Computed values

an α-In2Se3-type monolayer of GaInSe3 (Se-Ga-Se-In-Se from the bottom), relaxed from a polar start, fourfold metal below and sixfold above
functional: r2SCAN+rVV10
remark: not checked against measurements
thickness from atomic positions (z_max − z_min): 6.47 Å
height of the central anion layer above the metals' mean position: 0.300 Å
OOP 2D polarization (positive when pointing up): -12.43 pC/m
electric potential of the vacuum above relative to the vacuum below: -1.404 V